r2SCAN-L predicts that RuAsSe (P21) (+3% biaxial strain in the (001) plane, other dimensions held) has a total energy per atom referenced to zero strain of 31.04 meV atom⁻¹ and an average in-plane normal stress (+ tensile, − compressive) of 8.741 GPa.